PBEsol run on Au4 In5 Sn3 in Cm, gallium-for-indium substitution (Ga_In) (site 3 of 5), substituted fraction x = 1/15 finished: substitution energy = 0.11 eV
PBEsol run on Cu2 Ge1 Te4 Zn1 in I-4, rhodium-for-copper substitution (Rh_Cu) (site 2 of 2), substituted fraction x = 1/8 (remark: doubtful) finished: substitution energy = 0.60 eV
PET-OMat-S (machine-learned potential) run on Ag1 As3 La2 Rh4 in C222, copper-for-rhodium substitution (Cu_Rh) (site 2 of 3), substituted fraction x = 1/12 finished: substitution energy = 0.95 eV
WC run on Al1 Ga6 La1 in P4/mmm, mercury-for-gallium substitution (Hg_Ga) (next to 2 Al and 3 Ga), substituted fraction x = 1/24 (remark: doubtful: it includes the strain energy of another functional's geometry) finished: substitution energy = -0.62 eV
PET-OMat-S (machine-learned potential) run on wurtz-stannite Cu2MnSiSe4, gallium-for-silicon substitution (Ga_Si), substituted fraction x = 1/4 finished: substitution energy = -0.57 eV
PBEsol run on Mo3 S4 in R-3, niobium-for-molybdenum substitution (Nb_Mo), substituted fraction x = 1/12 finished: substitution energy = -0.51 eV
WC run on Li2SiO3 in Cmc21, Al substituting for Si, 1 in 6 (remark: doubtful: it includes the strain energy of another functional's geometry) finished: substitution energy = 2.62 eV
HSE06 run on Mg5Ni in P-62m, Sn substituting for Mg (next to 10 Mg and 2 Ni), 1 in 30 (remark: doubtful) finished: substitution energy = -0.58 eV
HSE06 run on Bi1 O6 V1 Zn2 in P-1, arsenic-for-oxygen substitution (As_O) (site 1 of 6), substituted fraction x = 1/24 finished: substitution energy = 5.93 eV
PBEsol run on SrSc2Te4 in P21/m, Y substituting for Sr, 1 in 4 finished: substitution energy = 0.30 eV
HSE06 run on Al2 Cu4 Y1 in I4/mmm, nickel-for-copper substitution (Ni_Cu), substituted fraction x = 1/16 finished: substitution energy = -0.27 eV
HSE06 run on Cl6 In2 K1 La1 in R3, selenium-for-chlorine substitution (Se_Cl) (site 2 of 2), substituted fraction x = 1/18 (remark: doubtful: it includes the strain energy of another functional's geometry) finished: substitution energy = 2.12 eV
r2SCAN run on Co1 La1 Pd1 Sb2 in Cmme, iron-for-cobalt substitution (Fe_Co), substituted fraction x = 1/6 finished: substitution energy = 0.93 eV
PBEsol run on BeGaAlSe4 in I-4, Pb substituting for Al, 1 in 8 finished: substitution energy = 2.31 eV
PET-OMAD-S (machine-learned potential) run on Pd2CuAl4 in P4/mmm, Cd substituting for Al, 1 in 16 finished: substitution energy = 0.80 eV
r2SCAN+rVV10 run on Zr2Ni12Si7 in P-3, Zn substituting for Si (6-fold site), 1 in 14 finished: substitution energy = 0.79 eV
PBEsol run on Ba2 P1 in Cmce, sulfur-for-phosphorus substitution (S_P), substituted fraction x = 1/8 finished: substitution energy = -1.60 eV
r2SCAN-L run on C8 Si5 Ta3 in Pm, aluminum-for-silicon substitution (Al_Si) (site 4 of 5), substituted fraction x = 1/10 (remark: doubtful: it includes the strain energy of another functional's geometry) finished: substitution energy = -1.00 eV
r2SCAN+rVV10 run on Al1 Nb1 Ru2 in Fm-3m, gold-for-aluminum substitution (Au_Al), substituted fraction x = 1/8 finished: substitution energy = 3.08 eV
PBEsol run on Ag1 Pt4 Te8 in I-4m2, selenium-for-tellurium substitution (Se_Te) (4-fold site), substituted fraction x = 1/16 finished: substitution energy = -0.03 eV
BEEF-vdW run on Cs1 I4 Rb1 Tl2 in P2/m, mercury-for-thallium substitution (Hg_Tl) (site 1 of 2), substituted fraction x = 1/8 (remark: doubtful: it includes the strain energy of another functional's geometry) finished: substitution energy = 1.90 eV
LDA run on Ag2 Ca1 In5 in Immm, zinc-for-silver substitution (Zn_Ag), substituted fraction x = 1/6 (remark: doubtful: it includes the strain energy of another functional's geometry) finished: substitution energy = 0.39 eV
SevenNet-l3i5 (machine-learned potential) run on B2 C1 Rh2 Th1 in I4/mmm, sulfur-for-boron substitution (S_B), substituted fraction x = 1/10 finished: substitution energy = 0.97 eV
mBEEF run on K2SnZrSe4 in P2/m, In substituting for Zr, 1 in 4 (remark: doubtful) finished: substitution energy = 2.93 eV